First-principles data

DFT (r2SCAN) predicts that interstitial H near the interface of SiO2 on Si0.75Ge0.25(110) strained to Si (9.5 Å into the Si0.75Ge0.25 from interface 2, bonded to 2 Si at charge +1, bonded to 1 Si at charge -1) (remark: one site in one model; a metastable level in HSE06; the same calculation in HSE06 missed its lab check) has a defect transition level (+1/0) above E_V of Si0.75Ge0.25 of 0.45 eV and a defect transition level (0/-1) above E_V of Si0.75Ge0.25 of 0.10 eV.